Simulation summary

## a-InGaZnO4 obtained at a quenching rate of 3 K ps⁻¹, Zn atom (neighbours O at 1.87, 1.98, 2.02 and 2.43 Å; H at 1.70 Å; nearest metal Zn at 2.80 Å; 1.7 Å from the defect) at an O vacancy holding one H (charge 0; as H on metal; the missing O was bonded to 2 In, 1 Ga and 1 Zn; nearest metals In at 1.6 Å, Ga at 2.3 Å, Zn at 2.3 Å, In at 2.4 Å and Ga at 3.4 Å)
HSE06 on r2SCAN geometries results
remark: not checked against measurements; a learned potential made the glass; it may ionize in a larger cell; the isotropic part lacks core polarization; this form is never the stable one in HSE06
a_iso(⁶⁷Zn): 23.6 MHz
⁶⁷Zn hyperfine coupling A_xx (smallest-magnitude principal value): 21.4 MHz
intermediate-magnitude principal component of the zinc-67 hyperfine interaction: 22.0 MHz
principal value of A(⁶⁷Zn) with the largest magnitude: 27.4 MHz